First-principles data

Formula & Symmetry & Case & Method & Energy relative to the unstrained cell [meV/atom] & Mean in-plane stress, positive in tension [GPa] \\
\hline
Mg4Zn3O7 & No. 166 & biaxial ε_∥ = -2%, (0001) plane & MACE-MPA-0+D3(BJ) (machine-learned potential) & 8.748 & -7.442 \\